Computed values

Compound	System	Method	Remark	Thermochemical reaction threshold ΔE(0 K) [eV]
gas-phase dissociative ionization e⁻ + SeCl(OtBu) → SeCl + OtBu⁺ (rearranged) + 2 e⁻	-	B2GP-PLYP-D3(BJ)//ωB97X-D3(BJ)	not checked against measurements	8.26
gas-phase dissociative electron attachment e⁻ + MgCp(OSiMe3) → MgCp⁻ + OSiMe3	-	ωB97M-V//ωB97X-D3(BJ)	not checked against measurements	4.01
the gas-phase dissociative ionization e⁻ + Pt(OH)(Me-amd) → Pt(OH) + Me-amd⁺ (rearranged) + 2 e⁻	Me-amd: N,N'-dimethylacetamidinato	B2GP-PLYP-D3(BJ)//ωB97X-D3(BJ)	not checked against measurements	12.23
gas-phase dissociative ionization e⁻ + Co(acac)(C2H4) → Co(C2H4) + acac⁺ (rearranged) + 2 e⁻	acac: acetylacetonato	PBE0-D3(BJ)//ωB97X-D3(BJ)	not checked against measurements; a ground state's spin is unsure	13.04
gas-phase ion-pair formation e⁻ + Y(NH2)(OiPr)2 → Y(NH2)(OiPr)⁺ + OiPr⁻ + e⁻	-	PBE0-D3(BJ)//ωB97X-D3(BJ)	not checked against measurements	8.42
gas-phase dissociative electron attachment e⁻ + PGMEA → CH3OCH2C(CH3)OC(O)CH3 + H⁻	parent molecule: 1-methoxy-2-propyl acetate	CCSD(T)//ωB97X-D3(BJ)	not checked against measurements	3.50
gas-phase dissociative ionization e⁻ + Nb(iPr)Cl4 → Nb(iPr)Cl3 + Cl⁺ + 2 e⁻	-	r2SCAN-D4//ωB97X-D3(BJ)	not checked against measurements	16.38
gas-phase dissociative ionization e⁻ + AsCl2(hmds) → AsCl(hmds) + Cl⁺ + 2 e⁻	hmds: bis(trimethylsilyl)amido	ωB97M-V//ωB97X-D3(BJ)	not checked against measurements	16.21